* Zr2I5Br [Amm2]: r2SCAN+D3(BJ) heat of formation -1.46 eV/atom
* ZrV$_{2}$B$_{2}$ (zirconium vanadium boride) [#139]: mBEEF (remark: doubtful: it includes the strain energy of another functional's geometry) heat of formation -0.62 eV/atom
* intermetallic V$_{2}$WMo$_{2}$ [#166]: SCAN+rVV10 (remark: doubtful: it includes the strain energy of another functional's geometry) heat of formation -0.14 eV/atom
* Cd$_{2}$HgZnS$_{4}$ (cadmium mercury zinc sulfide) [#6]: PBEsol heat of formation -0.56 eV/atom
* Ag3 P1 S2 Te2 [#7]: PET-OMat-S (machine-learned potential) heat of formation -0.09 eV/atom
* intermetallic Ag$_{3}$Pd$_{2}$Sn [#5]: r2SCAN+SOC heat of formation -0.15 eV/atom
* TiGaO3 [R3c]: LAK (remark: doubtful: it includes the strain energy of another functional's geometry) heat of formation -2.58 eV/atom
* As1 Mg1 Sb1 Si1 [#24]: r2SCAN heat of formation -0.24 eV/atom
* intermetallic Y$_{2}$IrNi [#38]: r2SCAN heat of formation -0.66 eV/atom
* S3 Se1 Sn1 Ti1 [#8], 2D sheet, 1L: r2SCAN (remark: doubtful: it includes the strain energy of another functional's geometry) heat of formation -0.90 eV/atom
* Au$_{2}$Sb (gold antimonide) [#194]: r2SCAN+SOC heat of formation 0.03 eV/atom
* Sc$_{3}$O (scandium oxide) [#167]: LDA (remark: doubtful: it includes the strain energy of another functional's geometry) heat of formation -1.67 eV/atom
* intermetallic Pt$_{4}$CuAl$_{3}$ [#69]: HSE06 (remark: doubtful: it includes the strain energy of another functional's geometry) heat of formation -1.02 eV/atom
* Ge2 S1 Se1 [#31]: r2SCAN+rVV10 heat of formation -0.26 eV/atom
* intermetallic Ta$_{3}$Nb$_{3}$Pt$_{2}$ [#155]: r2SCAN heat of formation -0.46 eV/atom
* PdTaF$_{6}$ (palladium tantalum fluoride) [#12], 2D sheet, 1L: rVV10 heat of formation -2.53 eV/atom